DFT results

When a neutral O vacancy in MgHgO2 (R-3m) is calculated with r²SCAN, the vacancy-induced change in total magnetic moment is 0.00 μ_B.